DFT results

formula	symmetry	functional	volume [Å^3/atom]
BaNb4O10	P1	r2SCAN	14
ordered Mg0.125Hg0.875O	P3m1	HSE06	17